Simulation summary

NbIr [P4/mmm], Rh substituting for Nb, 25% Rh
functional: rev-vdW-DF2
average DOS within approximately ±0.4 eV of the Fermi level: 0.588 states/eV per atom

L10 FeNi
functional: PBEsol+SOC
average DOS within approximately ±0.4 eV of the Fermi level: 0.827 states/eV per atom
largest atomic spin magnetic moment: 2.602 Bohr magnetons
magnitude of the largest atomic orbital magnetic moment: 0.055 Bohr magnetons
experiment: Fe0.5Ni0.5 (alloy, Fm-3m): ordered moment 2.54 μB (single crystal, for Fe, 300 K, disordered, neutron scattering)

Pt6Mg2B [Fm-3m, no. 225], point defect Ca_Mg, 1 of 8 replaced
functional: r2SCAN meta-GGA
average DOS within approximately ±0.4 eV of the Fermi level: 0.465 states/eV per atom

Al6PtSr [P4/mmm, no. 123]
functional: HSE06 hybrid DFT
remark: doubtful
average DOS within approximately ±0.4 eV of the Fermi level: 0.226 states/eV per atom

AlZnPdBa [R3m, no. 160], point defect Zn_Al^×, 32-atom supercell
functional: r2SCAN+SOC
average DOS within approximately ±0.4 eV of the Fermi level: 0.650 states/eV per atom

Sn2MnSbO8 [Cmmm, no. 65]
functional: HSE06 hybrid DFT
average DOS within approximately ±0.4 eV of the Fermi level: 0.000 states/eV per atom
largest atomic spin magnetic moment: 3.520 Bohr magnetons

hexagonal pentatitanium trisilicide, point defect Zn_Si, 1 of 18 replaced
functional: HSE06 hybrid DFT
average DOS within approximately ±0.4 eV of the Fermi level: 0.419 states/eV per atom

AlB7P6As2 [P3m1, no. 156], point defect B_i^×, 48-atom supercell
functional: DFT-LDA
average DOS within approximately ±0.4 eV of the Fermi level: 0.111 states/eV per atom

Zr3V2C5 [C2/m], neutral Zr vacancy (site 2 of 2), 30-atom cell
functional: EV93
average DOS within approximately ±0.4 eV of the Fermi level: 0.297 states/eV per atom

Au9MnMg2 [P4/mmm, no. 123]
functional: r2SCAN meta-GGA
remark: doubtful
average DOS within approximately ±0.4 eV of the Fermi level: 0.289 states/eV per atom

MnGaGe [P4/nmm], Au substituting for Ga, 1 in 8
functional: TASK
average DOS within approximately ±0.4 eV of the Fermi level: 0.383 states/eV per atom
near-EF spin polarization: -24.40 %
net spin magnetisation per cell: 25.11 Bohr magnetons
largest atomic spin magnetic moment: 3.394 Bohr magnetons

Te3As4 [C2/m, no. 12]
functional: rev-vdW-DF2
average DOS within approximately ±0.4 eV of the Fermi level: 0.194 states/eV per atom